{"compound": "triclinic ZrTiTa₂Sn₂Te₁₂", "space_group": "P1", "method": "r2SCAN+rVV10", "remark": "doubtful: it includes the strain energy of another functional's geometry", "energy of mixing from ZrTaSnTe6 and TiTaSnTe6 in the Cm structure [meV/atom]": 2.060}